Computed values

compound & symmetry & case & method & remark & theoretical band gap [eV] & experimental value \\
\hline
ordered Sn$_{0.2}$Si$_{0.8}$C & P3m1 & - & GFN1-xTB (tight binding) & - & 1.8 & - \\
In$_{2}$AlP$_{2}$Sb & P3m1 & - & HSEsol & - & 0.0 & - \\
wurtzite AlSb & P6$_{3}$mc & +0.5% equibiaxial strain in (11$\bar{2}$0) & GLLB-SC & - & 1.8 & unstrained AlSb (sphalerite, F-43m): band gap = 1.6 eV (298 K) \\
K$_{3}$CoF$_{6}$ & Fm$\bar{3}$m & - & LDA & - & 0.0 & - \\
Mo2S3Te & P3m1 & +0.5% uniaxial strain along [11-20] & rev-vdW-DF2 & doubtful: the gap is so narrow that the bands may be crossed or inverted & 0.1 & - \\
ordered W$_{0.75}$Mo$_{0.25}$O$_{3}$ & I4mm & under an applied pressure of 6 GPa & GGA-PBEsol & - & 0.4 & - \\
TiSnSe$_{4}$ & P2/m & - & LDA & - & 0.0 & - \\
ScInAl2As4 & P3m1 & - & HSE06 & - & 1.3 & - \\
Hf2GeSiO8 & Cmm2 & - & HSE03 & - & 4.3 & - \\
CaAu2Si2 & I4/mmm & at 6 GPa & rSCAN & - & 0.0 & - \\
GaAlS$_{3}$ & R32 & - & LDA & - & 1.3 & - \\
PdCd3 & Pm-3m & +1.5% uniaxial strain along [001] & revTPSS & - & 0.0 & - \\